Task: estimate the r2SCAN ΔSCF on HSE06 geometries result for an N atom (bonded to 3 Ga at 1.92 Å; 2.2 Å from the defect's centre; 3.9 Å into the GaN from the interface at the Ga face (0001) of GaN) at a Ga vacancy (charge 0; spin moment 3 μB; 6.1 Å into the GaN from the interface at the Ga face (0001) of GaN) in a stack of Al₂O₃/GaN(0001) (remark: atoms' shifts narrowly missed their lab check; one small model of the interface; the glass has partly ordered; the mean of any spin-split line).
Answer: N 1s BE shift vs. the same atom without the defect -1.20 eV

Q: What does PBEsol ΔSCF on r2SCAN+rVV10 geometries give for an N atom (in C4H10N; bonded to 2 C, and to 2 Zn of the surface) of the adsorbed product of the step SiH2(NEt2)2 → SiH2(NEt2)* + NEt2* on bare wurtzite ZnO(10-10) (coverage 0.75 per nm²) (remark: not checked against measurements; the product may have lower forms)?
A: The N 1s binding energy shift with respect to N bonded to 2 C and Si in vapour-phase SiH2(NEt2)2 is -0.36 eV.

Q: What does PBEsol ΔSCF on r2SCAN+rVV10 geometries give for an N atom (bonded to O and Co) of intact adsorbed Co(CO)3(NO) on (2×2)-O/Ru(0001) (0.25 ML, hcp hollow) (at a coverage of 0.99/nm²) (remark: not checked against measurements)?
A: The N 1s CLS with the bare substrate's work function added, vs. gaseous Co(CO)₃(NO) (N site bonded to O and Co) is -2.84 eV.

Q: What does r2SCAN ΔSCF on HSE06 geometries give for an N atom (bonded to 4 Ga at 1.93 to 1.95 Å; 3.1 Å from the defect's centre; 1.4 Å into the GaN from the interface at the Ga face (0001) of GaN) at an N vacancy (charge +1; 3.9 Å into the GaN from the interface at the Ga face (0001) of GaN) in a stack of SiO₂ on polar GaN surfaces (remark: atoms' shifts narrowly missed their lab check; one small model of the interface)?
A: The N 1s core-level shift relative to the mean binding energy inside defect-free GaN is 0.26 eV.

Q: What does HSE06 ΔSCF on r2SCAN+rVV10 geometries give for an N atom (in H6NSi2; bonded to 2 Si, and to Hf of the surface) of reacted trisilylamine (split into H6NSi2 (on Hf) and SiH3 (on O)) on fluorinated monoclinic HfO2(001), with 7.6 bridging F per nm² (coverage 0.95 per nm²) (remark: not checked against measurements; one of several forms of this termination; the surface is metastable, as it has a lower form; other products may be lower)?
A: The nitrogen 1s core-electron binding energy shift (ΔCEBE) from N bonded to 3 Si in gaseous SiH₃(NSi₂H₆) is -1.51 eV.

Q: What does HSE06 ΔSCF on r2SCAN+rVV10 geometries give for an N atom (in C11H24N3Zr; bonded to 2 C and Zr; one of 2 alike) of reacted ZrCp(NMe2)3 (turned into C11H24N3Zr (with H from the slab, on O)) on Si0.5Ge0.5(100), with OH on each dimer's Si and H on its Ge, on alternate sides of the row (coverage 0.82 per nm²) (remark: not checked against measurements; one random arrangement of the alloy; other products may be lower)?
A: The ΔEB(N 1s) referenced to the mean of 3 N atoms bonded to 2 C and Zr in gas-phase CpZr(NMe2)3 is -1.07 eV.

Q: What does PBEsol ΔSCF on r2SCAN+rVV10 geometries give for an N atom (bonded to 2 C and W, and to Mo of the surface) of intact adsorbed W(NtBu)2(NMe2)2 on bare (110)-oriented molybdenum surface (at a coverage of 0.65/nm²) (remark: not checked against measurements; partly dissociated, with a bond stretched by over 18%; at best metastable, as a reacted form is lower)?
A: The core-level N 1s binding-energy shift (relative to N bonded to 2 C and W in gaseous W(NtBu)2(NMe2)2, after adding the adsorbate-free surface's work function) is -0.40 eV.

Q: What does RPBE ΔSCF on r2SCAN+rVV10 geometries give for an N atom (bonded to 2 C and Ta; N-C 1.43 to 1.45 Å, N-Ta 2.04 Å; one of 4 alike) of intact adsorbed Ta(NMe2)5 on pristine C54 TiSi₂(001) (at a coverage of 0.64/nm²) (remark: not checked against measurements; the thin slab distorts; the surface is metastable, as it has a lower form; at best metastable, as a reacted form is lower; the hole is probably overscreened in this small cell)?
A: The core-level N 1s binding-energy shift (relative to N bonded to 2 C and Ta in gaseous Ta(NMe2)5, a mean over 4 such atoms, after adding the adsorbate-free surface's work function) is -0.55 eV.

Task: estimate the r2SCAN ΔSCF on r2SCAN+rVV10 geometries result for an N atom (in C4H12NSi; bonded to 2 C and Si, and to Al of the surface) of reacted SiMe3(NMe2) (split into C4H12NSi (on Al and O) and CH3 (on Al)) on clean amorphous Al₂O₃ surface (at a coverage of 0.90/nm²) (remark: not checked against measurements; one small patch, and a learned potential made the glass; other products may be lower).
Answer: N 1s core-level shift (CLS) from the N site with 2 C and one Si as nearest neighbors in an isolated DMATMS molecule 1.43 eV, N 1s core-level shift in the initial-state approximation, referenced to N bonded to 2 C and Si in gaseous Me3SiNMe2 2.35 eV and core-hole screening contribution to the N 1s BE shift with respect to N bonded to 2 C and one Si in the free Me3SiNMe2 molecule -0.92 eV

Q: What does r2SCAN ΔSCF on HSE06 geometries give for an N atom (bonded to 3 Si at 1.73 to 1.74 Å; 2.8 Å from the defect's centre; 3.7 Å into the amorphous Si3N4 from the other interface) at an N vacancy (charge 0; spin moment 1 μB; 4.3 Å into the amorphous Si3N4 from the interface) in a stack of Si3N4 on Si(001) (remark: atoms' shifts narrowly missed their lab check; one small model of the interface; the mean of any spin-split line)?
A: The N 1s BE shift vs. the same atom without the defect is 0.01 eV.

Task: estimate the r2SCAN ΔSCF on r2SCAN+rVV10 geometries result for an N atom (in CH6AlN2; bonded to H, N and Al; accepting 2 H bonds from N, donating an H bond to N) of the adsorbed product of the step N-AlMe2* + N2H4 → N-AlMe(NHNH2)* + CH4 (earlier: AlMe3 monomer binds at N-H and loses Me as CH4) on AlN(10-10), with one NH2 on each top Al and one H on each top N (coverage 1.08 per nm²) (remark: not checked against measurements; the product may have lower forms).
Answer: ΔBE(N 1s) vs. N bonded to 2 H and N in N₂H₄(g) -3.64 eV, initial-state contribution to the N 1s core-level shift relative to N bonded to 2 H and N in gas-phase N₂H₄ -1.32 eV and N 1s final-state shift vs. N with 2 H and one N as nearest neighbors in N₂H₄ vapor -2.32 eV

Q: What does PBEsol ΔSCF on HSE06 geometries give for an N atom (bonded to 3 Si at 1.71 to 1.77 Å; 5.1 Å from the defect's centre; 3.9 Å into the amorphous Si3N4 from the interface at the metal face (0001) of Al0.25Ga0.75N) at an N vacancy (charge +1; 1.2 Å into the amorphous Si3N4 from the interface at the metal face (0001) of Al0.25Ga0.75N) in a stack of Si3N4 on the polar faces of Al0.25Ga0.75N (remark: atoms' shifts narrowly missed their lab check; one small model of the interface; includes this model's interface dipole)?
A: The N 1s core-level shift relative to the mean binding energy inside defect-free Al₀.₂₅Ga₀.₇₅N is 0.37 eV, the N 1s binding energy shift due to initial-state effects, relative to the line averaged over the Al₀.₂₅Ga₀.₇₅N interior before the defect is introduced is -0.33 eV and the screening contribution to the N 1s core-level shift, referenced to the average inside the Al₀.₂₅Ga₀.₇₅N without the defect is 0.70 eV.

Task: estimate the r2SCAN ΔSCF on r2SCAN+rVV10 geometries result for an N atom (in C8H26HfN4; bonded to H, 2 C and Hf; donating an H bond to O; one of 2 alike) of reacted Hf(NMe2)4 (turned into C8H26HfN4 (with H2 from the slab, on O)) on hydroxylated β-Ga2O3(010), with 5.8 terminal OH and 5.8 bridging OH per nm² (coverage 0.73 per nm²) (remark: not checked against measurements; other products may be lower).
Answer: N 1s binding energy minus that of N bonded to 2 C and one Hf in Hf(NMe2)4 gas 1.73 eV, N 1s core-level shift in the initial-state approximation, referenced to N bonded to 2 C and Hf in gas-phase Hf[N(CH3)2]4 2.22 eV and final-state relaxation part of the N 1s chemical shift relative to N bonded to 2 C and one Hf in an isolated Hf(NMe2)4 molecule -0.49 eV

Task: estimate the RPBE ΔSCF on r2SCAN+rVV10 geometries result for an N atom (in C4H10NSi; bonded to 2 C and Si) of reacted SiMe2(NMe2)2 (split into C4H10NSi (on Ti), 2 × H (on Ti) and C2H6N (on Ti)) on bare (0001)-oriented titanium surface (at a coverage of 0.84/nm²) (remark: not checked against measurements; other products may be lower; the hole is probably overscreened in this small cell).
Answer: EB(N 1s) + Φ(adsorbate-free surface) − EB(N 1s, N bonded to 2 C and Si in SiMe2(NMe2)2 gas) -0.42 eV

Q: What does HSE06 ΔSCF on r2SCAN+rVV10 geometries give for an N atom (in C4H12N2Si; bonded to 2 C and Si; N-C 1.45 Å, N-Si 1.71 Å) of the adsorbed product of the step N-SiH(NMe2)2* + H → N-SiH(NMe2)(NMeCH2)* + H2 (earlier: SiH(NMe2)3 binds at N-H and loses NMe2 as HNMe2) on β-Si3N4(0001) with 6.0 NH2 and 6.0 NH per nm² (coverage 0.67 per nm²) (remark: not checked against measurements; the product may have lower forms)?
A: The N 1s CLS (ref.: N bonded to 2 C and Si in SiH(NMe2)3 gas) is -1.10 eV.

Task: estimate the r2SCAN ΔSCF on r2SCAN+rVV10 geometries result for an N atom (bonded to 2 C and Hf, and to Ta of the surface; N-C 1.47 Å, N-Hf 2.12 Å, N-surface Ta 2.35 Å) of intact adsorbed Hf(NMe2)4 on clean cubic TaN(100) in a distorted geometry (at a coverage of 0.65/nm²) (remark: not checked against measurements; the thin slab distorts; the surface is metastable, as it has a lower form; the slab is probably too thin, so it may be 0.4 eV off; the hole is probably overscreened in this small cell).
Answer: vacuum-referenced N 1s binding-energy shift (work function of the adsorbate-free surface added) vs. N bonded to 2 C and Hf in gas-phase tetrakis(dimethylamino)hafnium 0.26 eV and final-state (screening) part of the N 1s shift (relative to N bonded to 2 C and Hf in gaseous Hf(NMe2)4, after adding the adsorbate-free surface's work function) -1.96 eV

Task: estimate the HSE06 ΔSCF on r2SCAN geometries result for a complex of a magnesium-for-boron substitution and a magnesium-for-boron substitution in h-BN [P6₃/mmc] (at the measured lattice, charge -2, atom: N with 2 B at 1.41 to 1.54 Å and 2 Mg at 1.95 to 2.00 Å, part of the defect) (remark: such values missed their lab check).
Answer: N 1s core-level shift (CLS) referenced to the ideal bulk crystal -3.89 eV

Q: What does r2SCAN ΔSCF on r2SCAN+rVV10 geometries give for an N atom (bonded to 2 C, and to Ti of the surface) of intact adsorbed pyridine on fluorine-terminated anatase TiO₂(101) with 5.2 terminal and 5.2 bridging F atoms per square nanometre (at a coverage of 0.86/nm²) (remark: not checked against measurements)?
A: The N 1s XPS binding-energy shift relative to N bonded to 2 C in gas-phase py is 1.46 eV, the initial-state part of the N 1s shift (relative to N bonded to 2 C in gaseous pyridine) is 3.19 eV and the final-state (screening) part of the N 1s shift (relative to N bonded to 2 C in gaseous pyridine) is -1.73 eV.

Task: estimate the r2SCAN ΔSCF on r2SCAN+rVV10 geometries result for an N atom (bonded to 3 H, and to Ga of the surface; donating an H bond to N) of intact adsorbed NH3 on GaN(101̄0) (clean surface) (at a coverage of 1.01/nm²) (remark: not checked against measurements).
Answer: nitrogen 1s core-electron binding energy shift (ΔCEBE) from N bonded to 3 H in gaseous NH₃ 0.18 eV, N 1s binding-energy shift excluding final-state relaxation, relative to N coordinated to 3 H in gaseous NH₃ 2.67 eV and final-state contribution to the N 1s core-level shift relative to N bonded to 3 H in gas-phase NH₃ -2.49 eV

Task: estimate the HSE06 ΔSCF result for an N atom (bonded to 1 Al at 1.89 Å and 3 Ga at 1.95 to 1.96 Å; 3.3 Å from the defect's centre; 4.1 Å into the Al0.25Ga0.75N from the interface at the N face (000-1) of GaN) at an N vacancy (charge 0; spin moment 1 μB; 4.1 Å into the Al0.25Ga0.75N from the interface at the N face (000-1) of GaN) in a stack of Al₀.₂₅Ga₀.₇₅N grown pseudomorphically on GaN(0001) (remark: atoms' shifts narrowly missed their lab check; one small model of the interface; the alloy is an ordered stand-in; the mean of any spin-split line; includes this model's interface dipole).
Answer: N 1s core-level shift relative to the mean binding energy inside defect-free GaN -0.25 eV

Task: estimate the r2SCAN ΔSCF on r2SCAN+rVV10 geometries result for an N atom (bonded to 2 C and Hf, and to In of the surface) of intact adsorbed HfCp(NMe2)3 on InP(110) (clean surface) (at a coverage of 0.68/nm²) (remark: not checked against measurements).
Answer: core-level N 1s binding-energy shift relative to N bonded to 2 C and Hf in gaseous HfCp(NMe2)3, a mean over 3 such atoms 0.42 eV, initial-state component of the N 1s core-level shift (CLS) with respect to N bonded to 2 C and Hf in the free HfCp(NMe2)3 molecule, averaged over the 3 such atoms 2.01 eV and ΔEFS, final-state part of the N 1s CLS referenced to N bound to 2 C and Hf in gaseous CpHf(NMe2)3, mean of 3 such atoms -1.59 eV

Q: What does r2SCAN ΔSCF give for a complex of a nitrogen-for-arsenic substitution and a missing arsenic atom in GaAs (charge +3, atom: N with 4 Ga at 1.97 to 2.12 Å, part of the defect) (remark: such values missed their lab check; one k-point can split like atoms by about 0.3 eV)?
A: The N 1s core-level shift with respect to N_As in the 0 charge state is 0.74 eV, the N 1s BE shift due to initial-state effects, relative to the N-on-As defect at q = 0 is 0.75 eV and the N 1s XPS shift due to final-state effects (referenced to nitrogen substituting for arsenic in the 0 charge state) is -0.01 eV.

Task: estimate the PBEsol ΔSCF on r2SCAN+rVV10 geometries result for an N atom (in N2, which has no bond to the surface; bonded to N; one of 2 alike) of reacted N2O (split into N2 (with no bond to the surface) and O (on Al)) on bare (111)-oriented aluminum surface (at a coverage of 0.91/nm²) (remark: not checked against measurements; other products may be lower; a charge-transfer final state, so the main line may lie higher).
Answer: N 1s XPS BE shift (ref. N bonded to N in N₂O gas, adsorbate-free surface WF added) -3.88 eV

Q: What does PBEsol ΔSCF on r2SCAN+rVV10 geometries give for an N atom (bonded to 2 C and Si, and to W of the surface; one of 3 alike) of intact adsorbed SiH(NMe2)3 on bare (110)-oriented tungsten surface (at a coverage of 0.88/nm²) (remark: not checked against measurements; at best metastable, as a reacted form is lower)?
A: The ΔBE(N 1s) vs. N bonded to 2 C and Si in SiH(NMe2)3(g) (adsorbate-free surface work function added) is 0.43 eV.

Task: estimate the HSE06 ΔSCF on r2SCAN+rVV10 geometries result for an N atom (in a molecule with no bond to the surface; bonded to 2 C and Zr; one of 4 alike) of intact adsorbed Zr(NEtMe)4 on α-cristobalite SiO₂(101) surface with 4.9 single silanol groups per nm² (at a coverage of 0.61/nm²) (remark: not checked against measurements; at best metastable, as a reacted form is lower).
Answer: N 1s core-level shift (CLS) referenced to N bonded to 2 C and Zr in a free Zr(NMeEt)4 molecule 0.30 eV

Task: estimate the r2SCAN ΔSCF on r2SCAN+rVV10 geometries result for an N atom (bonded to H, N and C) of intact adsorbed benzotriazole on pristine monoclinic ZrO₂(1̄11) (at a coverage of 0.75/nm²) (remark: not checked against measurements).
Answer: core-level N 1s binding-energy shift (relative to N bonded to H, C and N in gaseous benzotriazole) 0.58 eV, initial-state part of the N 1s shift (relative to N bonded to H, C and N in gaseous benzotriazole) 1.86 eV and final-state (screening) part of the N 1s shift (relative to N bonded to H, C and N in gaseous benzotriazole) -1.28 eV

Task: estimate the RPBE ΔSCF on r2SCAN+rVV10 geometries result for an N atom (in C6H18N3Ti; bonded to 2 C and Ti) of the adsorbed product of the step Ti(NMe2)4 → Ti(NMe2)3* + NMe2* on bare Ta(110) (coverage 0.81 per nm²) (remark: not checked against measurements; the product may have lower forms).
Answer: N 1s binding energy shift with respect to N bound to 2 C and one Ti in gas-phase TDMAT (work function of the adsorbate-free surface added) -0.08 eV